First-principles data

AgAlLa in #62, neutral vacancy on the Al sublattice (V_Al), Al-rich conditions; r2SCAN; E_form 1.25 eV
BaTi2O5 in Pnma, Cl on O's site, site 4c at 0.1 0.25 0.92; r2SCAN with HSE06 band edges (remark: further charges may be stable); PL FWHM (300 K, hole capture, initial charge 0) 0.62 eV